Calculated properties

Compound; Symmetry; System; Theory; Remark; Defect formation enthalpy ΔH_f [eV]
Y2Si3O3N4; P-421m; neutral N vacancy, N-rich; r²SCAN; -; 4.9
ZrTi2N4; Cmcm, orthorhombic; neutral missing zirconium atom (VZr), Zr-rich; r²SCAN; -; 7.1
Hf5Ge3; P63/mcm; neutral Hf vacancy, site 4d at 1/3 2/3 0, Hf-rich; r²SCAN; -; 1.9
Sc3AlN; Pm-3m, cubic; neutral missing nitrogen atom (VN), N-rich; r²SCAN; -; 5.3
layered perovskite Sr2RuO4; I4/mmm, tetragonal; neutral missing oxygen atom (VO), O-rich chemical potential, lattice site 4c, frac. coords. [0, 0.5, 0]; r²SCAN; -; 3.7
In3AlSb4; P-43m, cubic; neutral missing indium atom (VIn), In-rich; r2SCAN+rVV10; -; 2.7
Cd3BeTe4; I-42m, tetragonal; neutral missing cadmium atom (VCd), Wyckoff 4d, x = 0, y = 0.5, z = 0.25, cadmium-rich growth conditions; r2SCAN+rVV10; -; 2.7
Cr4Al11; P-1; neutral Cr vacancy, site 2i at 0.28 0.85 0.6, Cr-rich; r²SCAN; -; 1.2
Ga8As7N; F-43m; neutral As vacancy, site 24g at 0.5 0.25 0.25, As-rich; r²SCAN; -; 2.6
fergusonite LuNbO4; -; neutral missing oxygen atom (VO), 8f (0.25, 0.03, 0.79), under oxygen-rich growth conditions; r²SCAN; -; 6.1
CaGaN; P4/nmm; neutral N vacancy, N-rich; r²SCAN; -; 1.4
Zr3SnO8; I-42m, tetragonal; neutral missing tin atom (VSn), Sn-rich; r²SCAN; Another defect let the crystal relax to a form that is 2 meV per atom lower, so the crystal is unstable at 0 K; 8.6
LaY3O6; C2, monoclinic; neutral missing oxygen atom (VO), O-rich chemical potential, lattice site 4c, frac. coords. [0.15, 0.63, 0.53]; r²SCAN; -; 6.8
AgVP2S6; P2/c, monoclinic; neutral missing vanadium atom (Va_V), V-rich; r2SCAN+rVV10; -; 4.7
Sr3Al3TaSi2O14; P321; neutral Al vacancy, Al-rich; r²SCAN; -; 12.8
NiRh2O4; I41md, tetragonal; neutral missing oxygen atom (VO), 8b position, fractional coordinates (0, 0.27, 0.86), oxygen-rich conditions; r2SCAN+U; Another defect let the crystal relax to a form that is 4 meV per atom lower, so the crystal is unstable at 0 K, and these numbers are for the undistorted form; 3.2
Mn5ON4; Immm, orthorhombic; neutral missing nitrogen atom (VN), N-rich chemical potentials, position 4j, (x, y, z) = (0.5, 0, 0.3); r²SCAN; -; 0.8
Te2O5; P21; neutral Te vacancy, site 2a at 0.14 0 0.38, Te-rich; r²SCAN; -; 6.6
wurtzite CoO; P63mc, hexagonal; neutral missing cobalt atom (VCo), Co-rich; r2SCAN+U; -; 3.3
FeMo3S4; P-1, triclinic; neutral missing sulfur atom (VS), under S-rich conditions, 2i site with fractional coordinates 0.14, 0.72, 0.89; r²SCAN; -; 3.5
Y3SnC; Pm-3m; neutral Sn vacancy, Sn-rich; r²SCAN; -; 4.8
Mg2CdZnS4; I-42m, tetragonal; neutral missing sulfur atom (VS), S-rich; r²SCAN; -; 3.9
BaPtZnSn2; P4/nmm, tetragonal; neutral missing barium atom (VBa), Ba-rich; r²SCAN; -; 3.8
Y2Cu(SO4)2(TeO3)2; P-1, triclinic; neutral missing sulfur atom (VS), S-rich; r²SCAN; -; 8.7
molybdenite (MoS2); P63/mmc, hexagonal; neutral missing molybdenum atom (VMo), Mo-rich; r2SCAN+rVV10; -; 7.3
NbZn16; Cmcm, orthorhombic; neutral missing zinc atom (VZn), Wyckoff position 8g (0.16, 0.64, 0.25), Zn-rich limit; r²SCAN; -; 0.2
Ba2ZnAs2; Ibam, orthorhombic; neutral missing arsenic atom (VAs), As-rich; r2SCAN+rVV10; -; 3.3
SrTiGeO5; P21/c, monoclinic; neutral missing titanium atom (VTi), Ti-rich; r²SCAN; -; 14.6
V4SiC2; Cmcm, orthorhombic; neutral missing silicon atom (Va_Si), Si-rich; r²SCAN; -; 2.0
CoSn3; Cmce, orthorhombic; neutral missing tin atom (VSn), Wyckoff position 16g (0.17, 0.2, 0.7), Sn-rich limit; r²SCAN; -; 1.0
MnFe4B2P; I4/mcm, tetragonal; neutral missing boron atom (VB), B-rich; r²SCAN; -; 1.2
SiO2; Cc, monoclinic; neutral missing oxygen atom (VO), 4a position, fractional coordinates 0.46, 0.33, 0.31, oxygen-rich environment; r²SCAN; -; 5.2